{"compound": "NiPS", "space_group": "Pca21", "method": "r2SCAN", "density of electronic states g(E) within roughly 0.4 eV on either side of the Fermi level [states/eV per atom]": 0.571}
{"compound": "Mg3PtPd2Zn3", "space_group": "P-62m", "method": "PBEsol", "density of electronic states g(E) within roughly 0.4 eV on either side of the Fermi level [states/eV per atom]": 0.337}
{"compound": "BaMg4Ge2Si", "space_group": "P4/mmm", "system": "neutral Ge vacancy, 32-atom cell", "method": "r²SCAN+SOC", "density of electronic states g(E) within roughly 0.4 eV on either side of the Fermi level [states/eV per atom]": 0.143}
{"compound": "Fe2Pd6Au", "space_group": "Fmmm", "method": "r2SCAN", "density of electronic states g(E) within roughly 0.4 eV on either side of the Fermi level [states/eV per atom]": 0.639, "spin polarisation in the vicinity of the Fermi level [%]": -52.94, "largest single-site spin moment (m_max) [μB]": 3.482}